Formula  Case  Theory  Remark  ⁷¹Ga quadrupolar coupling constant C_Q [MHz]
a-InGaZnO₄ at a low density of 5.53 g/cm³  Ga atom (bonded to 4 O; 3.64 Å from the defect) at interstitial H (charge -1; as H on metal; nearest metals Zn at 1.7 Å, In at 1.9 Å, Ga at 3.1 Å, Ga at 3.4 Å and Zn at 3.4 Å)  HSE06 on r2SCAN geometries  such values missed their lab check; a learned potential made the glass; usually not the lowest form at this charge  15.5